First-principles data

1. ordered Zr₀.₅Ti₀.₅Si [Pmmm, No. 47]: PET-OMat-S (machine-learned potential) bulk modulus 115 GPa
2. MgSiN₂ (magnesium silicon nitride) [R3m, No. 160]: PBE lowest optical phonon at the zone centre (negative if imaginary) 203.7 cm⁻¹, mean electronic relative permittivity 4.811
3. Zr₃Nb₂Cr₃N₈ [Pm, No. 6], lattice fixed to that of Ti₃Nb₂Cr₃N₈: PBEsol mean distance to the nearest neighbour 2.045 Å, mean distance from the Zr site to its 6 nearest neighbours 2.167 Å
4. MnFeCoNi [Pmm2, No. 25], uniaxially strained by +1.6% along [100], zero transverse strain: PBEsol mean distance to the nearest neighbour 2.446 Å, shortest distance from Fe to its first shell of neighbours 2.431 Å, longest distance from Fe to its first shell of neighbours 2.514 Å
5. La₃Fe₂NiZn [Amm2, No. 38]: PBE lattice constant a 13.24 Å, lattice constant b 4.478 Å, lattice constant c 10.26 Å
6. CsRbFCl [P4mm, No. 99], +1.5% strain applied along the [110] axis: GW (G0W0 from PBE) theoretical band gap 7.59 eV
7. Ce₃ZrO₈ [C2/m, No. 12]: r2SCAN volume 12.8 Å³ per atom
8. SnZnSe2 [P-6m2]: r2SCAN+rVV10 density 4.673 g/cm³, mean distance to the nearest neighbour 2.544 Å, lattice constant a 3.969 Å, lattice constant c 17.82 Å, mean distance from the Se site to its 3 nearest neighbours 2.544 Å